Computed values

gaseous AlH3(NEtMe2), name: (ethyldimethylamine)trihydridoaluminium (DMEAA) by G0W0@ωB97X-D3(BJ)//ωB97X-D3(BJ) (remark: not checked against measurements) => binding energy of the occupied level numbered 8 from the HOMO, degenerate sets counted once 14.7 eV, binding energy of the occupied level numbered 9 from the HOMO, degenerate sets counted once 15.1 eV, binding energy of the occupied level numbered 10 from the HOMO, degenerate sets counted once 15.7 eV, binding energy of the occupied level numbered 11 from the HOMO, degenerate sets counted once 16.6 eV, binding energy of the occupied level numbered 12 from the HOMO, degenerate sets counted once 17.2 eV, binding energy of the occupied level numbered 13 from the HOMO, degenerate sets counted once 17.7 eV